First-principles data

We ran BEEF-vdW on rescaled rev-vdW-DF2 geometries on a single C-for-Al substitution 2.1 Å under the mixed Al–Ni termination of NiAl(110) (C moves off-site on relaxation) (remark: the same calculation in rev-vdW-DF2 missed its lab check on pure metals; metastable, as a structure with a displaced host atom lies lower; reference state: metastable, as a structure with a displaced host atom lies lower) and found that its ΔE_seg (this site minus the equivalent site at 4.2 Å depth) is -0.58 eV.
When interstitial F at the coherent twin boundary on (10-12) in Ru (P63/mmc) is calculated with PBEsol on r²SCAN geometries (remark: not checked against measurements), the minimum segregation energy over the fault sites (E_seg < 0 when bound) is -2.058 eV.
When As on N's site at the intrinsic stacking fault on (111) in GaN (F-43m, #216) (defect charge of 0) is calculated with PBEsol on r²SCAN geometries (remark: not checked against measurements), the E_seg at the site nearest the fault plane, negative for binding is 0.074 eV and the ΔE_seg (most favorable site near the fault, negative = segregation favored) is -0.011 eV.
We ran r2SCAN on Cd on Hf's site at the I2 stacking fault on (0001) in Hf (P6_3/mmc, #194) (remark: not checked against measurements) and found that its E_seg at the site nearest the fault plane, negative for binding is -0.328 eV.
When Pb on Cu's site at the top of the slip by 1/6[11-2] on (111) in Cu (Fm-3m, #225) is calculated with PBEsol on r²SCAN geometries (remark: not checked against measurements), the E_seg at the site nearest the fault plane, negative for binding is -0.195 eV.
We ran rev-vdW-DF2 on Co/Si-terminated CoSi(100) with one Si atom 3.0 Å below the surface replaced by Sb (remark: this method missed its lab check on pure metals) and found that its ΔE_seg (this site minus the equivalent site at 4.4 Å depth) is -0.17 eV.
When Ge on Sc's site at the coherent twin boundary on (111) in Al3Sc (Pm-3m, #221) (twinned by reflection) is calculated with RPBE on rescaled r²SCAN geometries (VASP) (remark: not checked against measurements; the reference site may not be converged), the E_seg at the site nearest the fault plane, negative for binding is -0.126 eV.
When interstitial Au at the coherent twin boundary on (111) in Si (Fd-3m, #227) (defect charge of +1) is calculated with PBEsol on rescaled r²SCAN geometries (VASP) (remark: not checked against measurements), the minimum segregation energy over the fault sites (E_seg < 0 when bound) is -0.129 eV.
We ran RPBE on rescaled rev-vdW-DF2 geometries on I in place of one Si atom in the top plane of the Si-terminated MnP-type RhSi(011) surface (shortest axis b, longest axis c, iodine relaxes out of the lattice site) (remark: the same calculation in rev-vdW-DF2 missed its lab check on pure metals; reference state: a whole plane shifted sideways, so it may depend on the slab's size) and found that its ΔE_seg (this site minus the equivalent site at 4.2 Å depth) is -3.28 eV.
When Sb on Al's site at the top of the slip by 1/6[11-2] on (111) in Al (Fm-3m, #225) is calculated with r2SCAN (remark: not checked against measurements), the E_seg at the site nearest the fault plane, negative for binding is -0.196 eV and the Δγ per 1% of sites (dilute random solution estimate) is -11.2 mJ/m².
We ran BEEF-vdW on rescaled rev-vdW-DF2 geometries on substitutional Br at the W site 3.1 Å below the Si-terminated (112) surface of tetragonal WSi2 (Br relaxes off the site) (remark: the same calculation in rev-vdW-DF2 missed its lab check on pure metals; metastable, as a structure with a displaced host atom lies over 1 eV lower; reference state: metastable, as a structure with a displaced host atom lies lower) and found that its ΔE_seg (this site minus the equivalent site at 5.1 Å depth) is -1.22 eV.
We ran r2SCAN on Ge on Nb's site at the coherent twin boundary on (112) in Nb (Im-3m, #229) (laterally displaced from the ideal structure) (remark: not checked against measurements; the reference site may not be converged) and found that its E_seg at the site nearest the fault plane, negative for binding is -0.125 eV.
We ran PBEsol on r²SCAN geometries on I on Te's site at the intrinsic stacking fault on (111) in CdTe (F-43m) (charge +1) (remark: not checked against measurements) and found that its dopant segregation energy at the site closest to the fault plane, taken from the side of the polar fault with the lower dopant energy, negative values meaning segregation is favored is -0.005 eV and its minimum segregation energy over sites near the planar fault, for the side of the polar fault on which the defect has the lower energy, negative if bound to the fault is -0.007 eV.
When substitutional B at the Ta site 0.8 Å below the Si-terminated TaSi2(10-12) surface (B moves off-site on relaxation) is calculated with rev-vdW-DF2 (remark: this method missed its lab check on pure metals; a host atom moved far off its site; metastable, as the impurity lies lower away from the site; reference state: metastable, as the impurity lies lower away from the site), the ΔE_seg (this site minus the equivalent site at 4.2 Å depth) is -1.63 eV.
When Sb in place of one N atom in the top plane of the TiN(100) surface (Sb moves off-site on relaxation) is calculated with BEEF-vdW on rescaled rev-vdW-DF2 geometries (remark: the same calculation in rev-vdW-DF2 missed its lab check on pure metals; reference state: run without spin, though it may be magnetic), the ΔE_seg (this site minus the equivalent site at 4.3 Å depth) is -9.59 eV.
When Mo on Pt's site at the intrinsic stacking fault on (111) in Pt (Fm-3m, #225) is calculated with RPBE on r²SCAN geometries (remark: not checked against measurements), the E_seg at the site nearest the fault plane, negative for binding is -0.055 eV.
When F on Se's site at the coherent twin boundary on (111) in SeZn (F-43m, #216) (rotation-type twin, total supercell charge +1) is calculated with r2SCAN (remark: not checked against measurements), the dopant segregation energy at the site closest to the fault plane, taken from the side of the polar fault with the lower dopant energy, negative values meaning segregation is favored is -0.020 eV.
We ran r2SCAN on Zr on B's site at the coherent twin boundary on (111) in BN (F-43m) (a rotation twin, charge +1) (remark: not checked against measurements) and found that its dopant segregation energy at the site closest to the fault plane, taken from the side of the polar fault with the lower dopant energy, negative values meaning segregation is favored is -0.126 eV and its minimum segregation energy over sites near the planar fault, for the side of the polar fault on which the defect has the lower energy, negative if bound to the fault is -0.598 eV.
We ran r2SCAN on interstitial Li at the I1 stacking fault on (0001) in AlN (P6_3mc, #186) (defect charge of +1) (remark: not checked against measurements) and found that its minimum segregation energy over sites in the planar fault, for the side of the polar fault on which the defect has the lower energy, negative if bound to the fault is -0.247 eV.
We ran PBEsol on rescaled r²SCAN geometries (VASP) on Ge on Si's site at the intrinsic stacking fault on (111) in CSi (F-43m, #216) (defect charge of 0) (remark: not checked against measurements) and found that its E_seg at the site nearest the fault plane, negative for binding is -0.006 eV and its ΔE_seg (most favorable site near the fault, negative = segregation favored) is -0.016 eV.
When Cu on Ir's site at the antiphase boundary on (110) in AlIr (Pm-3m, #221) (shift vector 1/2[1-11], laterally offset from the ideal fault structure) is calculated with PBEsol on r²SCAN geometries (remark: not checked against measurements; the reference site may not be converged), the E_seg at the site nearest the fault plane, negative for binding is -0.422 eV.
When Fe on Zn's site at the prismatic stacking fault on (11-20) in OZn (P6_3mc, #186) (displacement vector 1/2[1-101], charge state +1) is calculated with PBEsol on r²SCAN geometries (remark: not checked against measurements), the E_seg at the site nearest the fault plane, negative for binding is -0.022 eV and the ΔE_seg (most favorable site near the fault, negative = segregation favored) is -0.078 eV.
When Ru on W's site at the coherent twin boundary on (112) in W (Im-3m, #229) is calculated with PBEsol on r²SCAN geometries (remark: not checked against measurements), the E_seg at the site nearest the fault plane, negative for binding is -0.457 eV and the ΔE_seg (most favorable site near the fault, negative = segregation favored) is -0.576 eV.
When Al on In's site at the inversion domain boundary of the type IDB* on (10-10) in InN (P6_3mc, #186) (defect charge of 0) is calculated with PBEsol on r²SCAN geometries (remark: not checked against measurements), the E_seg at the site nearest the fault plane, negative for binding is -0.033 eV and the ΔE_seg (most favorable site near the fault, negative = segregation favored) is -0.105 eV.
When Hf on Zr's site at the I2 stacking fault on (0001) in Zr (P63/mmc) is calculated with r2SCAN (remark: not checked against measurements), the E_seg at the site nearest the fault plane, negative for binding is 0.008 eV and the ΔE_seg (most favorable site near the fault, negative = segregation favored) is 0.002 eV.
When Nb on Mo's site at the stacking fault on (110) in MoSi2 (I4/mmm, #139) (rigid-body shift (1/4)[1-11]) is calculated with RPBE on r²SCAN geometries (remark: not checked against measurements), the E_seg at the site nearest the fault plane, negative for binding is -0.003 eV and the ΔE_seg (most favorable site near the fault, negative = segregation favored) is -0.085 eV.
We ran HSE06 on r²SCAN geometries on Fe on Cd's site at the I2 stacking fault on (0001) in CdS (P6_3mc, #186) (defect charge of +1) (remark: not checked against measurements) and found that its dopant segregation energy at the site closest to the fault plane, taken from the side of the polar fault with the lower dopant energy, negative values meaning segregation is favored is 0.043 eV and its minimum segregation energy over sites near the planar fault, for the side of the polar fault on which the defect has the lower energy, negative if bound to the fault is 0.009 eV.
We ran RPBE on r²SCAN geometries on Mg on Al's site at the antiphase boundary on (112) in RuAl (Pm-3m) (with a shift of 1/2[11-1], after sliding sideways from the ideal structure) (remark: not checked against measurements) and found that its E_seg at the site nearest the fault plane, negative for binding is -0.456 eV.
We ran HSE06 on r²SCAN geometries on interstitial H at the antiphase boundary on (110) in InP (F-43m, #216) (with an in-plane translation away from the ideal structure, q = +1) (remark: not checked against measurements) and found that its minimum segregation energy over the fault sites (E_seg < 0 when bound) is -0.420 eV.
We ran RPBE on r²SCAN geometries on Ta on Ir's site at the intrinsic stacking fault on (111) in Ir (Fm-3m) (remark: not checked against measurements) and found that its E_seg at the site nearest the fault plane, negative for binding is -0.290 eV.
When Ti on Ga's site at the intrinsic stacking fault on (111) in GaP (F-43m, #216) (defect charge of +1) is calculated with HSE06 on r²SCAN geometries (VASP) (remark: not checked against measurements; uncertain by about 0.005 eV from the potential step across the fault), the dopant segregation energy at the site closest to the fault plane, taken from the side of the polar fault with the lower dopant energy, negative values meaning segregation is favored is -0.071 eV.
When S on Ge's site at the coherent twin boundary on (111) in Ge (Fd-3m, #227) (defect charge of 0) is calculated with PBEsol on rescaled r²SCAN geometries (VASP) (remark: not checked against measurements; a lower structure may be missing), the E_seg at the site nearest the fault plane, negative for binding is -0.178 eV.